hybrid DFT (HSE06) run on Al2MoO6 [P42/mnm], (001) surface, 8.6 Å film finished: ionization energy = 6.26 eV
DFT (PBEsol) run on CdMn2Br6, neutral Mn vacancy in a sheet, 36-atom cell, from the pure elements finished: formation energy = 1.87 eV
DFT-LDA run on Rb2TiCl4Br2 [I4/mmm], (100) surface, 14.3 Å film finished: ionization energy = 6.72 eV
hybrid DFT (HSE06) run on rhombohedral AgMnSe2 [R3m] (remark: not the ground state; doubtful: it includes the strain energy of another functional's geometry) finished: formation energy = -0.46 eV/atom
DFT (PBEsol) run on monoclinic ordered NaCl0.8Br0.2 [C2/m], (110) facet, 7.6 Å thick film finished: ionization energy = 6.37 eV
GAM run on orthorhombic Zr3CoSi2 [Pnma], (100) facet, 10.5 Å thick film (remark: doubtful: it includes the strain energy of another functional's geometry) finished: surface energy = 1.97 J/m2
DFT (PBEsol) run on tetragonal Ti5Ru4Rh [P4/mmm], (110) facet, 4.3 Å thick film finished: work function = 4.42 eV
DFT (r2SCAN) run on Ag3PTe4 [Pmn21], (100) surface, 17.3 Å film finished: surface energy = 0.23 J/m2
DFT (PBEsol) run on rhombohedral Au2Ag3 [R-3m] finished: formation energy = -0.04 eV/atom
hybrid DFT (HSE06) run on rhombohedral PuAl3 [R-3m] (remark: not the ground state) finished: density of states within about 0.4 eV of the Fermi level = 0.309 states/eV per atom, spin polarisation near the Fermi level = -3.98 %, largest spin moment on one atom = 4.760 μB
WC run on Sr2AlGeBi [P21/m] finished: volume = 30.8 Å³/atom
DFT (PBEsol) run on elpasolite Cs2NaBiF6 [Fm-3m], neutral H interstitial, 30-atom cell, from the pure elements finished: formation energy = 2.05 eV
DFT (r2SCAN) run on orthorhombic PtSbSe [Pmn21], (010) facet, 15.5 Å thick film finished: density of states within about 0.2 eV of the Fermi level = 0.474 states/eV per atom
DFT (PBEsol) run on tetragonal NbPt [P4/mmm], neutral Pt vacancy, Nb-rich limit, 32-atom supercell finished: formation energy = 2.32 eV
r2SCAN+rVV10 run on triclinic Lu5SbTeO12 [P1] finished: calculated band gap = 2.53 eV
DFT (r2SCAN) run on tetragonal Mg5Pd4In4 [I4/m] finished: formation energy = -0.46 eV/atom